Calculated properties

Q: What does rev-vdW-DF2 give for RhCl(PF3)2 adsorbed on Rh(111) with an O precoverage of 10.2 nm⁻² (1.57 nm² cell)?
A: The shortest bond from adsorbate Rh to surface Rh is 2.62 Å, the shortest bond from adsorbate Cl to surface Rh is 2.37 Å, the Rh-Cl bond length within the adsorbate is 2.49 Å, the Rh-P bond length within the adsorbate is 2.21 Å and the longest F-P bond length within the adsorbate is 1.57 Å.